{"compound": "gaseous Ge(OH)(dmamp)⁺", "system": "doublet, cation of: (1-dimethylamino-2-methyl-2-propoxo)(hydroxo)germanium", "method": "ωB97X-D3(BJ)", "shortest Ge-O distance (center to ligand) [Å]": 1.754, "longest Ge-O distance (center to ligand) [Å]": 1.760, "Ge-N distance [Å]": 2.028, "smallest N-Ge-O angle [degrees]": 91, "largest N-Ge-O angle [degrees]": 102, "O-Ge-O angle [degrees]": 113}
{"compound": "gaseous Ge(OEt)2", "system": "name: diethoxogermanium", "method": "ωB97X-D3(BJ)", "shortest Ge-O distance (center to ligand) [Å]": 1.769, "longest Ge-O distance (center to ligand) [Å]": 1.794, "O-Ge-O angle [degrees]": 98}